Simulation summary

* LiSr$_{2}$RuO$_{6}$ in Fm$\bar{3}$m, #225, neutral vacant Ru site, 40-atom host supercell, chemical potentials taken from the elemental phases: OFR2 (remark: doubtful: it includes the strain energy of another functional's geometry) formation energy E$_{f}$ 12.60 eV
* TiWCoPt in Pmmm, neutral Ti vacancy, 32-atom cell, from the pure elements: SevenNet-l3i5 (machine-learned potential) (remark: doubtful: it relaxed to a cell whose proportions differ from the given one's by over 8%) formation energy E$_{f}$ 2.64 eV
* TiNbMo$_{6}$ in Amm2, #38, neutral H at an interstitial site, 32-atom host supercell, chemical potentials taken from the elemental phases: PBEsol formation energy E$_{f}$ -0.02 eV
* Hf$_{2}$MoGa$_{5}$ in I4/mmm, #139, neutral vacant Ga site (next to 8 Ga and 4 Hf), 32-atom host supercell, chemical potentials taken from the elemental phases: PET-OMat-S (machine-learned potential) formation energy E$_{f}$ 0.58 eV
* In2Ga2P3As in Fmm2, neutral O interstitial, 32-atom cell, from the pure elements: PBEsol formation energy E$_{f}$ -1.59 eV
* RbKSe$_{5}$ in Cm, #8, neutral Rb interstitial, 28-atom host supercell, chemical potentials taken from the elemental phases: LDA (remark: doubtful: it includes the strain energy of another functional's geometry) formation energy E$_{f}$ -0.89 eV
* NiAs-type aluminum phosphide, neutral vacant P site, supercell size: 48 atoms, chemical potential limit: P-rich: r2SCAN formation energy E$_{f}$ 2.11 eV
* Ca$_{4}$AuGa$_{3}$ in Pmm2, #25, neutral Au on the Ga site (site 2 of 3), 32-atom host supercell, chemical potentials taken from the elemental phases: GAM (remark: doubtful: it includes the strain energy of another functional's geometry) formation energy E$_{f}$ -0.37 eV
* Al$_{2}$PAs in C2, #5, neutral vacant P site (site 1 of 3), 36-atom host supercell, chemical potentials taken from the elemental phases: PET-OMat-S (machine-learned potential) formation energy E$_{f}$ 3.89 eV
* Sc$_{3}$Ir$_{2}$Cu in P4/mmm, #123, neutral Sc on the Ir site, 24-atom host supercell, chemical potentials taken from the elemental phases: PET-OMAD-S (machine-learned potential) formation energy E$_{f}$ 2.61 eV
* GeSi5 in C222, neutral Si vacancy (site 2 of 7), 48-atom cell, Si-rich: HSE06 (remark: doubtful: it includes the strain energy of another functional's geometry) formation energy E$_{f}$ 4.29 eV
* Ga$_{3}$Al$_{5}$As$_{8}$ in Cm, #8, neutral As on the Ga site (site 2 of 2), 64-atom host supercell, chemical potentials taken from the elemental phases: r2SCAN formation energy E$_{f}$ 2.36 eV
* CaLaCuTe$_{3}$ in Cmcm, #63, neutral Cu interstitial, 36-atom host supercell, chemical potentials taken from the elemental phases: AM05 (remark: doubtful: it includes the strain energy of another functional's geometry) formation energy E$_{f}$ 1.26 eV
* SnGe$_{3}$Si$_{10}$ in Cm, #8, neutral vacant Ge site (site 3 of 3), 28-atom host supercell, chemical potentials taken from the elemental phases: r2SCAN (remark: doubtful: it includes the strain energy of another functional's geometry) formation energy E$_{f}$ 3.20 eV
* Ag2HgGeS2Te2 in Fmm2, neutral Hg vacancy, 32-atom cell, from the pure elements: HSE06 (remark: doubtful: it includes the strain energy of another functional's geometry) formation energy E$_{f}$ 1.45 eV
* Ca$_{2}$Au$_{3}$Zn$_{4}$Al in P$\bar{4}$m2, #115, neutral vacant Zn site (site 3 of 3), 30-atom host supercell, chemical potentials taken from the elemental phases: PET-MAD-S 1.6 (machine-learned potential) formation energy E$_{f}$ 0.71 eV
* Ca$_{4}$Cu$_{3}$Al in Pmm2, #25, neutral vacant Ca site (next to 7 Cu), 32-atom host supercell, chemical potentials taken from the elemental phases: r2SCAN formation energy E$_{f}$ 1.91 eV
* GaAl$_{2}$N$_{2}$P in P3m1, #156, neutral P interstitial, 24-atom host supercell, chemical potentials taken from the elemental phases: LDA (remark: doubtful: it includes the strain energy of another functional's geometry) formation energy E$_{f}$ 3.33 eV
* TiMo$_{3}$S$_{8}$ in Pmm2, #25, neutral vacant S site (site 1 of 4), 24-atom host supercell, chemical potentials taken from the elemental phases: r²SCAN+D3(BJ)-ATM formation energy E$_{f}$ 2.53 eV
* SmZn$_{2}$Al$_{2}$ in I4/mmm, #139, neutral Al on the Sm site, 25-atom host supercell, chemical potentials taken from the elemental phases: PBEsol (remark: not the ground state) formation energy E$_{f}$ 3.10 eV
* Ti$_{6}$Rh$_{7}$Al$_{16}$ in Fm$\bar{3}$m, #225, neutral Mg at an interstitial site, 29-atom host supercell, chemical potentials taken from the elemental phases: LDA (remark: doubtful: it includes the strain energy of another functional's geometry) formation energy E$_{f}$ -0.65 eV
* LuPdSn in P31m, #157, neutral Lu interstitial, 27-atom host supercell, chemical potentials taken from the elemental phases: r2SCAN (remark: doubtful) formation energy E$_{f}$ 4.24 eV
* InCrGaF$_{6}$ in C2, #5, neutral vacant F site (site 1 of 3), 27-atom host supercell, chemical potentials taken from the elemental phases: r²SCAN+rVV10 (remark: doubtful: it includes the strain energy of another functional's geometry) formation energy E$_{f}$ 4.31 eV
* La$_{2}$Pt$_{8}$P in Cm, #8, neutral vacant Pt site (site 5 of 5), 33-atom host supercell, chemical potentials taken from the elemental phases: HSE06 (remark: doubtful: it includes the strain energy of another functional's geometry) formation energy E$_{f}$ 2.22 eV
* CoPtNi$_{3}$Al$_{3}$ in P4mm, #99, neutral vacant Al site (site 1 of 3), 32-atom host supercell, chemical potentials taken from the elemental phases: SevenNet-0 (machine-learned potential) formation energy E$_{f}$ 2.38 eV
* Zn7SSe6 in Imm2, neutral Zn vacancy (site 3 of 4), 28-atom cell, from the pure elements: PBEsol formation energy E$_{f}$ 3.21 eV
* LiCa$_{2}$RuO$_{6}$ in P2$_{1}$/c, #14, neutral vacant Li site, 40-atom host supercell, chemical potentials taken from the elemental phases: r²SCAN+rVV10 formation energy E$_{f}$ 4.86 eV
* NbMo$_{15}$ in Pm$\bar{3}$m, #221, neutral vacant Mo site (site 2 of 4), supercell size: 32 atoms, chemical potential limit: Mo-rich: PBEsol formation energy E$_{f}$ 3.20 eV
* BaSr$_{15}$ in P4/mmm, #123, neutral vacant Sr site (site 3 of 7), supercell size: 32 atoms, chemical potential limit: Sr-rich: HSE06 (remark: doubtful: it includes the strain energy of another functional's geometry) formation energy E$_{f}$ 1.08 eV
* Zr$_{2}$PdNiCu$_{2}$Ga$_{2}$ in P$\bar{4}$m2, #115, neutral vacant Cu site (8-fold site), 32-atom host supercell, chemical potentials taken from the elemental phases: optB88-vdW (remark: doubtful: it includes the strain energy of another functional's geometry) formation energy E$_{f}$ -0.23 eV
* Ga$_{5}$Al$_{3}$N$_{4}$P$_{4}$ in R3m, #160, neutral O at an interstitial site, 48-atom host supercell, chemical potentials taken from the elemental phases: MACE-MPA-0 (machine-learned potential) formation energy E$_{f}$ -2.58 eV
* ScAl2N3 in P3m1, neutral Sc vacancy (site 2 of 2), 48-atom cell, from the pure elements: PET-OMat-S (machine-learned potential) formation energy E$_{f}$ 9.12 eV